| Crystal | Symmetry | System | Theory | Remark | Result |
|---|---|---|---|---|---|
| CaCu₂O₄ | I4₁/a | (1 0 1) surface, terminated by a half layer of Cu over Ca | r²SCAN | - | position of filled surface states above the valence band edge 0.69 eV; mean of the two principal surface stresses (tension positive) -0.1 N/m |
| Sc₂GeTe₄ | C2/m | H interstitial (Hᵢ), at the defect's most favorable μ limit | r2SCAN+rVV10 with HSE06 band edges | - | formation energy with the Fermi level at midgap 1.44 eV |
| In0.964La0.036P | F-43m | random alloy | HSE06 | - | calculated E_gap 1.48 eV |
| wurtzite-stannite Cu₂HgSiS₄ | - | N-for-S substitution (N_S), on the 2a site, fractional coordinates 0, 0.36, 0.09 | r2SCAN with HSE06 band edges | further charges may be stable | ZPL energy for electron capture by the 0 charge state 1.12 eV; reorganization energy for electron capture by the q = 0 defect 0.21 eV; mean phonon energy Eph for capture of an electron by the 0 charge state 37 meV; classical barrier for nonradiative electron capture in the 0 charge state 0.98 eV; PL peak position for radiative electron capture by the 0 charge state 0.91 eV; 300 K emission peak width (FWHM) for capture of a CBM electron by the 0 charge state 0.27 eV |
| baddeleyite (ZrO₂) | - | pair made of a Ti-for-Zr substitution and a La-for-Zr substitution (Ti_Zr–La_Zr) | HSE06 | the host may rearrange around La_Zr–Ti_Zr(+1); the host may rearrange around La_Zr–Ti_Zr(+2) | E(+2/+1) - E_VBM 0.26 eV; E_CBM - E(+2/+1) 4.94 eV |
| anti-CdI2-type Ti₂O | P3̄m1 | neutral O monovacancy (V_O), O-rich limit | r²SCAN | - | unrelaxed defect formation energy 5.84 eV; net moment change 0.0 μB |
| dolomite-type SrSn(BO3)2 | R-3 | (01-12) surface, ending in half a plane of O over B, O, half a plane of O and SrSn | r²SCAN | - | change in distance of the outermost O atoms from the slab midplane on relaxation -1.86 Å |
| perovskite LaYO₃ | - | Zr-for-La substitution (Zr_La) | r2SCAN with HSE06 band edges | - | number of unpaired electrons (q = +1) 0.00; number of unpaired electrons (q = 0) 1; number of unpaired electrons (q = -1) 0.00; number of unpaired electrons (q = -2) 1; number of unpaired electrons (q = -3) 0.00 |
| Zr₄Fe₄Si₇ | I4/mmm | (2 1 0) surface, terminated by ZrSi₂ over Si | r²SCAN | - | local moment on the iron atoms nearest the surface 2.36 μB |
| ZrGeO4 | I41/a | Ge vacancy, in the growth that favours it most | r2SCAN with HSE06 band edges | - | formation energy with the Fermi level at midgap 4.10 eV |
| zincblende AlP | - | Ti-for-Al substitution (Ti_Al) | HSE06 | - | 300 K emission peak width (FWHM) for capture of a CBM electron by the +1 charge state 0.28 eV |
| TlLaGeSe₄ | Pbca | Se monovacancy (V_Se), 8c lattice site at (0.09, 0.66, 0.7) in reduced coordinates | r2SCAN+rVV10 with HSE06 band edges | further charges may be stable | E(+2/0) - E_VBM 0.43 eV; E_CBM - E(+2/0) 1.56 eV |